Calculated properties

Formula	Functional	Remark	Migration barrier of the pair of substitutional Be and a vacancy on Rh sites [eV]	Migration barrier of the Be interstitial or interstitialcy [eV]
beryllium diffusion in the Rh lattice	r²SCAN	this method missed its lab check	1.21	2.32